{"compound": "TaRuNiAl", "space_group": "F-43m", "method": "DFT (LDA)", "formation energy [eV per atom]": -0.5}
{"compound": "Sr2PtZn", "space_group": "R3m", "method": "DFT-PBEsol", "remark": "without LO-TO splitting", "highest Γ-point phonon frequency [cm^-1]": 194}
{"compound": "Mg4IrCu", "space_group": "I422", "method": "DFT-PBEsol", "average volume per atom [Å³/atom]": 18}
{"compound": "In3GaTe2SeS", "space_group": "Cm", "system": "applied [001]–[010] shear of +6.75%", "method": "r²SCAN+D3(BJ)", "mean nearest-neighbour (NN) spacing [angstrom]": 2.587, "shortest Te–neighbor distance in the first coordination shell [angstrom]": 2.664, "longest Te–neighbour distance in the first coordination sphere [angstrom]": 2.838}
{"compound": "FePd4Au", "space_group": "Pmmm", "method": "BLYP", "magnetic moment [μB per atom]": 0.7}
{"compound": "Li4OBr2", "space_group": "I4/mmm", "system": "+2.25% strain applied along the [110] axis", "method": "DFT-HSE06", "lattice parameter along the a axis [angstrom]": 3.943, "c [angstrom]": 13.66, "density [g/cm^3]": 3.185, "mean nearest-neighbour (NN) spacing [angstrom]": 2.154, "shortest Li–neighbor distance in the first coordination shell [angstrom]": 1.868, "longest Li–neighbour distance in the first coordination sphere [angstrom]": 1.972}
{"compound": "Ga4PSb3", "space_group": "Cmmm", "method": "SCAN", "density of states within about 0.2 eV of the Fermi energy [states/eV per atom]": 0.491}
{"compound": "BaCu2S2", "space_group": "I4_1/amd", "method": "DFT-PBEsol", "average ε_∞": 6.227, "isotropically averaged refractive index n(λ → ∞)": 2.495}
{"compound": "BaSr3Bi2O", "space_group": "Immm", "method": "DFT-r2SCAN", "direction-averaged hole mass m_h (harmonic mean) [m0]": 0.250, "largest normal-mode wavenumber at the simulation cell's Brillouin-zone center [cm^-1]": 281.6}
{"compound": "Al3PAs2", "space_group": "P6_3mc", "system": "in the unit cell of Ga3PAs2", "method": "DFT-HSE06", "computed smallest valence-to-conduction band gap at the same k-point [eV]": 2.716}
{"compound": "SrAgO2", "space_group": "C2/m", "system": "-1.2% strain applied along the [001] axis", "method": "DFT-r2SCAN", "remark": "doubtful", "static dielectric constant κ": 18}
{"compound": "Mo3WN4", "space_group": "P-6m2", "system": "-0.8% uniaxial strain along [11-20]", "method": "revTPSS", "density of states within about 0.2 eV of the Fermi energy [states/eV per atom]": 0.505}
{"compound": "TaAgNiCu", "space_group": "I-4m2", "method": "MACE-MPA-0 (machine-learned potential)", "remark": "without LO-TO splitting", "highest Γ-point phonon frequency [cm^-1]": 196}
{"compound": "In3GaSe4", "space_group": "R3m", "system": "[11-20] axis strained by +1.6%, remaining dimensions unchanged", "method": "r²SCAN+D3(BJ)", "remark": "without LO-TO splitting", "highest Γ-point phonon frequency [cm^-1]": 259}
{"compound": "TiSnPtS6", "space_group": "P3m1", "system": "applied [1-100]–[11-20] shear of +3.6%", "method": "PET-MAD-S 1.6+D3(BJ) (machine-learned potential)", "E_strain [meV per atom]": 4.175, "σ_shear [GPa]": 1.880}
{"compound": "K6H4IBr", "space_group": "C2/m", "method": "DFT-PBEsol", "Debye temperature Θ_D from the average sound velocity [K]": 209.8}
{"compound": "Ru2NiCu", "space_group": "R-3m", "method": "DFT-r2SCAN", "density of states within about 0.2 eV of the Fermi energy [states/eV per atom]": 1.187, "average Fermi velocity [10⁵ m/s]": 3.369}
{"compound": "BaFeRhP2", "space_group": "I-4m2", "system": "+1% strain applied along the [001] axis", "method": "DFT-HSE06", "density of states within about 0.2 eV of the Fermi energy [states/eV per atom]": 0.253, "E_strain [meV per atom]": 0.644, "σ (uniaxial, tension positive) [GPa]": 1.087}
{"compound": "Sn2Se3", "space_group": "R-3m", "system": "in the unit cell of Sn2Te3", "method": "rVV10", "lowest zone-center optical phonon frequency (negative if imaginary) [cm^-1]": 31.72}
{"compound": "TaNb3AsBi3", "space_group": "Pmm2", "system": "-2.4% strain applied along the [010] axis", "method": "DFT-PBEsol", "density of states within about 0.2 eV of the Fermi energy [states/eV per atom]": 0.288, "E_strain [meV per atom]": 3.792, "σ (uniaxial, tension positive) [GPa]": -2.320}
{"compound": "TaZnGaGe", "space_group": "I-4m2", "method": "DFT-r2SCAN", "formation energy [eV per atom]": -0.1}
{"compound": "CdGeN2", "space_group": "R-3m", "method": "DFT-HSE06", "remark": "doubtful: it includes the strain energy of another functional's geometry", "formation energy [eV per atom]": 0.9}
{"compound": "W4MoN5", "space_group": "P-6m2", "method": "MACE-MPA-0 (machine-learned potential)", "elastic stiffness c44 [GPa]": 189.8, "Poisson's ratio from the Hill-averaged bulk and shear moduli": 0.307, "v_L (polycrystal) [km s⁻¹]": 7.066, "polycrystalline shear wave velocity [km s⁻¹]": 3.729, "Debye temperature Θ_D from the average sound velocity [K]": 578.8}
{"compound": "HfAg2In", "space_group": "Fm-3m", "method": "DFT-r2SCAN", "remark": "doubtful: two programs disagree under PBEsol", "electron-phonon resistivity at 300 K [μΩ·cm]": 19}